r2SCAN run on Σ13 (431)[-111] symmetric tilt grain boundary in bcc Mo, tensile test normal to the boundary, 0 K, zero in-plane strain, 40-site bicrystal, min. width 2.7 Å, GB separation 13 Å (remark: not checked against measurements) finished: fractional change in ideal strength under tension relative to the perfect lattice pulled identically in its smallest cell = -34.0 %
HSE06 on r2SCAN+rVV10 geometries run on rutile TiO2 with 1 Be for Ti and 2 Sb for Ti in 16 formula units, lowest arrangement found, stress-free, space group P1 (remark: not checked against measurements; the rutile cell is partly reconstructed; the rutile cell can't hold a distortion that may lower it) finished: calculated Eg = 3.6 eV
HISS run on an O vacancy with added 2 F near the interface of amorphous ZrO2 on amorphous SiO2, 0.3 Å into the amorphous ZrO2 from interface 1 (remark: one site in one model; a lower structure may be missing; not checked against measurements) finished: Eb relative to 2 free F atoms (positive if bound), EF at the VBM of a-ZrO2 = 3.45 eV, binding energy against dissociation into 2 free F atoms (positive = bound), at EF = EV + Eg/2 of amorphous ZrO2 = 9.31 eV
r2SCAN run on In-Ga-O in the amorphous phase (In:Ga at. ratio 1:2), Ga atom (bonded to 5 O; 3.21 Å from the defect) at interstitial H (charge -1; as H on metal; nearest metals In at 1.9 Å, In at 2.0 Å, Ga at 3.2 Å, Ga at 3.2 Å and In at 3.5 Å) (remark: such values missed their lab check; a learned potential made the glass; usually not the lowest form at this charge; includes a lasting rearrangement of the glass) finished: C_Q(⁷¹Ga) = 9.3 MHz, EFG asymmetry parameter η = 0.62
PBE0-D3(BJ)/SMD//B3LYP-D4 run on aqueous cleavage of the Si-O bond of Si(CF3)(OH)2-OSiH3 (a cluster model of a low-k film or a silane's monolayer) by water (helped by H3PO4), 3 extra explicit H2O, [etchant] = 1 M, associative pathway (remark: this method missed its lab check; the change with temperature is unreliable) finished: log10(k_Eyring/s⁻¹) per bond at 80 °C with 1 mol/L etchant = 3.2, log10(k_Eyring/s⁻¹) per bond at 160 °C with 1 mol/L etchant = 2.7
rev-vdW-DF2 run on Al/Ru-terminated RuAl(110) with adsorbed CH2NC(CH3)NCH (remark: this method missed its lab check; some starts fell apart, so it may be short-lived) finished: ΔEf (vs. CH4(g), NH3(g), H2(g)) = 3.73 eV
transition-state theory on r2SCAN+rVV10 run on one H2O molecule on free-standing graphene with a four-atom hole (one C and its three neighbours) (remark: not checked against measurements; assumes that the spin changes freely; rough, by a factor of ten or more; no tunnelling) finished: log10(k/s⁻¹) for crossing the permeation barrier, per pore, from the gas at 1 bar and 25 °C = -43.9, base-10 logarithm of the per-pore translocation prefactor in s⁻¹ from the gas phase at 1 bar and 25 °C = 2.9, log10(k/s⁻¹) for crossing the permeation barrier, per pore, from the gas at 1 bar and 400 °C = -16.8, base-10 logarithm of the per-pore translocation prefactor in s⁻¹ from the gas phase at 1 bar and 400 °C = 3.9
LDA run on polar orthorhombic (Pca21) HfO2 with La on 6.25% of the cation sites and Nb on 6.25% of the cation sites, clamped to the polar phase's (001) plane at +2% biaxial strain, in its own lowest orientation, one quasi-random Hf28La2Nb2O64 cell (remark: not checked against measurements) finished: min(apc, bpc, cpc) = 4.949 Å, intermediate pseudocubic lattice parameter = 5.118 Å, longest pseudocubic lattice constant = 5.307 Å
RPBE on PBEsol geometries run on cubic niobium metal [Im-3m], substitutional Al on the Nb site at the 1/2⟨111⟩ screw dislocation, 1/2⟨111⟩ dislocation, line along ⟨111⟩, one defect every 8.5 Å along the dislocation (remark: the same calculation in r2SCAN missed its lab check in other metals) finished: binding energy to the dislocation (positive = attractive) = 0.07 eV
rev-vdW-DF2 run on clean silver (111) surface, ordered monolayer of the carboxylic acid C8H8O2 (R-COOH → RCOO* + ½ H2, R = benzyl), molecular coverage 4.63 nm⁻², 2 per periodic cell (remark: this kind of calculation missed its lab check; such changes were mostly too negative) finished: WF shift vs. uncoated substrate = -0.20 eV
LC-ωPBE-D3(BJ)/SMD//B3LYP-D4 run on aqueous cleavage of the Si-O bond of Si(OH)3-OC(O)CH3 (a cluster model of deposited SiO2) by water, associative mechanism, in pure water, 3 extra water molecules treated explicitly (remark: this method missed its lab check; the change with temperature is unreliable; rough, as its top isn't a saddle) finished: log10 of the pseudo-first-order Eyring rate constant per bond in s⁻¹ at 80 °C in pure water = 5.0, log10 of the pseudo-first-order Eyring rate constant per bond in s⁻¹ at 160 °C in pure water = 4.9
rev-vdW-DF2//r2SCAN+rVV10 run on otherwise clean GaAs(001) with the β2(2×4) reconstruction, reaction AsHC(CH3)3* → AsH* + H* + CH2C(CH3)2(g) (β-hydride elimination; the group's β H atom goes to a surface Ga atom that is two bonds from its site) at a threefold atom at the trench's edge and the dimer atom that it bears (Ga-AsHC(CH3)3 and As-H), in-plane supercell area 2.55 nm² (remark: not checked against measurements; the reference surface relaxed to a lower form) finished: ΔE_rxn (separated products) = 1.88 eV, ΔE_rxn (adsorbed products, before desorption) = 1.44 eV, desorption energy of the gas-phase product = 0.44 eV
rev-vdW-DF2 run on α-cristobalite SiO2(101) with 4.9 single silanols per nm², band of the symmetric O-C stretch of CH bonded to two O (mixed with the bend of CH bonded to two O; one mode per cell) at the reacting site after the step O-HfCl3* + HCOOH → O-HfCl2(O2CH)* + HCl (earlier: HfCl4 binds at O-H and loses Cl as HCl), 1.6 nm² cell (remark: not checked against measurements; the product may have lower forms) finished: IR intensity per cell with the field normal to the surface = 20 km/mol
rev-vdW-DF2 run on the reaction SiCl(CH3)3* → SiCl(CH3)2* + CH3* on Ni(111) (remark: a lower path, on which other bonds change too, may exist) finished: length of the breaking C-Si bond in the transition state = 2.08 Å, abs(ν_imag) at the TS, rigid slab = 176 cm-1, q_ads(TS), net Bader charge = -0.05 e, ZPE difference between transition state and initial state = -0.09 eV
r2SCAN with semicore states run on amorphous In-Zn oxide (In:Zn = 5:1), Zn atom (bonded to 5 O at 1.94 to 2.25 Å), defect-free, quenched sample 5 (remark: such values missed their lab check; a learned potential made the glass) finished: C_Q (e²qQ/h) of ⁶⁷Zn = -22.0 MHz
r2SCAN+rVV10//rev-vdW-DF2 run on SiH2I2 on Si-terminated TaSi2(10-12) with a preadsorbed N(CH3)2 density of 3.9 × 10¹⁴ cm⁻², slab cell with a surface area of 1.53 nm² (remark: the same calculation in rev-vdW-DF2 missed its lab check on clean surfaces; an adsorbed state may be short-lived; it may split as it lands; it binds differently on the clean surface) finished: shift in adsorption energy vs. the clean surface (positive if weaker) = 0.72 eV